formula & space group & functional & lowest zone-centre optic mode frequency (negative when imaginary) [cm⁻¹] \\
\hline
ordered Na$_{1.5}$Li$_{1.5}$As & P3m1 & PET-MAD-S 1.6 (machine-learned potential) & 52.36 \\